Simulation summary

## tellurantimony (Sb$_2$Te$_3$), Ir dopant on a Sb site
hybrid DFT (HSE06) results
nearest-neighbour Ir–Te distance, charge state 0: 2.67 Å
Ir dopant offset from the lattice site at q = 0: 0.31 Å